First-principles data

At the ωB97X-D3(BJ) level, gaseous BMe2(CH2Ph)⁺ (doublet, cation of: (benzyl)dimethylborane) shows a stockholder (Hirshfeld) charge on B of 0.25 e, a least positive Hirshfeld charge on one methyl ligand of -0.01 e, a maximum Hirshfeld charge on a single methyl ligand of 0.02 e, a Hirshfeld charge on the benzyl ligand of 0.74 e, a Hirshfeld spin population ρ_spin(B) of 0.07 and a minimum Hirshfeld spin population on a single methyl ligand of 0.01.